Calculated properties

MnRu2As in Fm-3m / DFT (LDA) / magnetic moment 0.98 μB/atom
Sr2Fe2OSe2F2 in I4/mmm, (100) slab, slab thickness = 8.0 Å / DFT-HSE06 (remark: doubtful: the run may have ended in a false, metastable or unconverged electronic or spin state) / magnetic moment 0.84 μB/atom
Li3CeBi2 in C2/m / DFT-r2SCAN / magnetic moment 0.17 μB/atom
KGdS2 in R-3m / PBEsol+SOC / magnetic moment 1.74 μB/atom
FeGaGe in Fddd, (010) slab, slab thickness = 8.5 Å / DFT-PBEsol / magnetic moment 0.44 μB/atom
CoNi3Cu2 in P4mm / DFT-PBEsol / magnetic moment 0.49 μB/atom
RuAgCu2, (11-20)-oriented film, roughly 8 angstroms thick / MS1 / magnetic moment 0.14 μB/atom
Cs2VCl4Br2 in I4/mmm, (101) slab, slab thickness = 11.9 Å / DFT-HSE06 / magnetic moment 0.11 μB/atom
Ca2VO4 in Pbam, (010) slab, slab thickness = 4.6 Å / DFT-PBEsol / magnetic moment 0.14 μB/atom
barium vanadium trisulfide (BaVS3) in Cmc21 / DFT-r2SCAN (remark: doubtful: this method may have relaxed the cell to another structure than the given one) / magnetic moment 0.20 μB/atom
MgCd2CuO4 in Cmmm / SOGGA / magnetic moment 0.12 μB/atom
ordered Ba0.5Sr1.5VO4 in Amm2 / DFT-PBEsol / magnetic moment 0.11 μB/atom
Ru3RhCo5 in Fmm2 / DFT-r2SCAN / magnetic moment 1.23 μB/atom
InCrO3 in Pnma, (100) surface, 10.7 Å film / DFT-HSE06 (remark: not the ground state) / magnetic moment 0.60 μB/atom
Mg4VO5 in I4/m, (001) slab, slab thickness = 8.5 Å / r2SCAN+D3(BJ)-ATM (remark: not the ground state) / magnetic moment 0.30 μB/atom
Co5Al in P-62m, (10-10) slab, slab thickness = 11.2 Å / DFT-PBEsol / magnetic moment 1.22 μB/atom
IrCoGa2 in P4/mmm, (110) slab, slab thickness = 8.3 Å / DFT (LDA) / magnetic moment 0.00 μB/atom
RuIrCo3, (010)-oriented film, about 7 Å thick, orientation given in the ordered crystal's axes, with rhodium in place of the outermost cobalt / DFT-PBEsol / magnetic moment 0.32 μB/atom
CmCdO2 in P4/mmm / PBEsol+U / magnetic moment 1.79 μB/atom
EuHg3, (0001) film, about 8 Å thick / WC (remark: not the ground state) / magnetic moment 1.82 μB/atom
HfTi2Se, (110)-oriented film, about 10 Å thick, orientation given in the ordered crystal's axes, with manganese in place of the outermost titanium / DFT-HSE06 (remark: doubtful) / magnetic moment 0.54 μB/atom
TaW4Mo4, (100)-oriented film, about 10 Å thick, orientation given in the ordered crystal's axes, with chromium in place of the outermost molybdenum / DFT-HSE06 (remark: doubtful: the result may owe much to the strain of another method's geometry) / magnetic moment 0.78 μB/atom
Mn2AlSi in I4/mmm, (100) slab, slab thickness = 3.7 Å / PBEsol+SOC / magnetic moment 1.49 μB/atom
Rb2TiF5 in Immm, (010) slab, slab thickness = 15.8 Å / SCAN+rVV10 / magnetic moment 0.12 μB/atom